First-principles data

Q: What does r2SCAN give for the (112) surface of Co5Si (space group No. 123)?
A: The specific surface energy is 2.2 J m-2.

Task: estimate the r2SCAN result for Y3Rh8Ga3 (space group No. 221).
Answer: ρ_calc 8.74 g/cc, cohesion energy 5.13 eV atom⁻¹ and total density of states (TDOS) at E_F 0.431 per eV per atom